Compound & Space group & Theory & Result \\
\hline
CeRbSe2 & R-3m & r2SCAN+rVV10 & pressure coefficient of the band gap dE_g/dP -13.3 meV/GPa; calculated ∂E_g/∂(ln V) 0.49 eV; calculated direct band gap deformation potential ∂E_g,dir/∂ln V 0.49 eV; logarithmic volume derivative of the magnetic moment 0.09; bulk modulus −V(∂P/∂V) 36.8 GPa \\
Al20Cr2Ce & Fd-3m & r2SCAN & reflectivity for light of wavelength 450 nm 62 %; reflectivity for light of wavelength 550 nm 68 %; reflectivity for light of wavelength 633 nm 70 %; reflectivity for light of wavelength 650 nm 70 % \\
VMn3Rh4 & Pmmm & r2SCAN & average Bader charge of V 1.25 e; average Bader charge of Mn 0.80 e; average Bader charge of Rh -0.91 e \\
GaC4N2H4I3 & P-1 & r2SCAN+rVV10 & electron density-of-states effective mass 10 m_e; electron effective density of states (Nc) at 300 K 8.1e+20 cm^-3; CB1–CB2 separation 0.00 eV; hole mass 2.4 m_e; hole density-of-states effective mass 4.6 m_e; effective density of states in the valence band at 300 K 2.5e+20 cm^-3 \\
HfTi3Sb2As2 & P3m1 & r2SCAN & per-atom electron population of the occupied Hf(5d) states 3.2; barycentre of the filled part of the Hf 5d band referenced to the Fermi energy -3.05 eV; per-atom electron population of the occupied Ti(3d) states 3.0; barycentre of the filled part of the Ti 3d band referenced to the Fermi energy -2.17 eV; per-atom electron population of the occupied Sb(5s) states 1.6; barycentre of the filled part of the Sb 5s band referenced to the Fermi energy -9.86 eV \\
Rh4Y3Ge4 & Immm & r2SCAN & average Bader charge of Y 1.70 e; average Bader charge of Rh -0.78 e; average Bader charge of Ge -0.50 e \\
GeTeSe & Immm & r2SCAN+rVV10 & reflectivity for light of wavelength 450 nm 32 %; reflectivity for light of wavelength 550 nm 33 %; reflectivity for light of wavelength 633 nm 30 %; reflectivity for light of wavelength 650 nm 29 % \\
RhLiNa2H6 & P-3m1 & HSE06 & calculated bandgap energy 3.95 eV \\